Computed values

Within GGA-PBEsol, PbZr4C2Se (space group No. 187) (with the lattice vectors of Zr4SnC2Se) is found to have a stiffness matrix element C33 of 275.3 GPa, a stiffness matrix element C44 of 107.9 GPa, a Voigt-Reuss-Hill Poisson ratio ν_VRH of 0.239, an aggregate compressional wave velocity V_P of 5.806 km/s, a transverse sound velocity v_t of the polycrystalline aggregate of 3.398 km/s and a Debye temperature Θ_D from the average sound velocity of 437.9 K.

Within PBEsol+D3(BJ), NaAlSi (space group P4/nmm) (+1% biaxial strain in the (001) plane) is found to have a calculated energy band gap of 0.00 eV. In experiments on unstrained NaAlSi (P4/nmm), the band gap is 0 eV (a metal, no gap).

Within rev-vdW-DF2, SnHf4S3Se7 (space group No. 156) ([1-100] axis strained uniaxially by +1.6%) is found to have a mean atomic volume of 24.5 Å³/atom.

RhNiHf2 (space group No. 123) was studied in HSE, where its calculated energy band gap equals 0.00 eV.

GaAl2Fe3 (space group No. 164) was studied in PBEsol+SOC, where its magnetic moment per atom equals 0.34 μB/atom.

Within optPBE-vdW, Pt3Pd3Ta2Mg4 (space group No. 123) is found to have a bulk modulus B of 132 GPa.

ZnNaCs2F6 (space group No. 225) ((111) biaxial strain, ε = -0.5%) was studied in GGA-PBEsol, where its mean atomic volume equals 16.3 Å³/atom.

Within SevenNet-0 (machine-learned potential), MnRu5Si4 (space group P4/mmm) (remark: not the ground state) is found to have a stiffness matrix element C44 of 54.32 GPa, a Voigt-Reuss-Hill Poisson ratio ν_VRH of 0.389, an aggregate compressional wave velocity V_P of 6.237 km/s, a transverse sound velocity v_t of the polycrystalline aggregate of 2.662 km/s and a Debye temperature Θ_D from the average sound velocity of 384.0 K.

Ba2PbWO6 (space group C2/m) was studied in r²SCAN, where its Debye temperature Θ_D from the average sound velocity equals 259.5 K.

Ni2Te (space group No. 63) was studied in PBEsol+DMFT, where its max. long-lived d moment (PM state) equals 0.202 μ_B, its largest unscreened (instantaneous) d-shell local moment equals 1.024 μ_B and its quasiparticle mass enhancement equals 1.701.

Within TASK, NbBiCa2O6 (space group No. 12) is found to have a calculated direct gap E_g,dir of 2.800 eV.

AgCo4WNb2 (space group No. 47) ([100] axis strained by +3%, remaining dimensions unchanged) was studied in GGA-PBEsol, where its electronic density of states near the Fermi level (within about 0.2 eV) equals 0.936 states/eV per atom, its strain energy equals 10.77 meV/atom and its uniaxial stress (tension positive) equals 8.995 GPa.